Computed values

Task: estimate the DFT-PBE result for a (001) slab of bcc iron (#229) (8.5 Å thin film).
Answer: magnetization M 2.64 μB/atom

Q: What does vdW-DF-C09 give for the (11-20) surface of ZnSiAsBi (R3m) (4.2 Å film)?
A: The electron affinity χ is 4.09 eV.

Task: estimate the DFT-PBE result for TaC (tantalum carbide) (#71).
Answer: calculated band-gap energy 0.00 eV

Task: estimate the PET-OMAD-S (machine-learned potential) result for a (110) slab of rock-salt aluminum arsenide (#225) (13.0 Å thin film).
Answer: E$_{surf}$ 0.86 J/m^2

Q: What does DFT-PBEsol give for the (100) surface of RuCoNi (P21/m) (8.7 Å film)?
A: The E$_{surf}$ is 3.08 J/m^2.

Q: What does PBE+D3(BJ) give for a 2D sheet of ordered In$_{0.5}$Ga$_{0.5}$Se (#160) (number of layers: 3) (remark: doubtful)?
A: The electron affinity χ is 4.92 eV.

Task: estimate the PBE0 result for ordered AlTa$_{0.5}$Nb$_{0.5}$O$_{4}$ (#8).
Answer: calculated band-gap energy 5.38 eV

Q: What does DFT-r2SCAN give for Mn substituting for V in NbV2WSi8 (Pmmm) (1 in 4)?
A: The density of states N(E) averaged over approximately E$_{F}$ ± 0.4 eV is 0.306 states/eV per atom.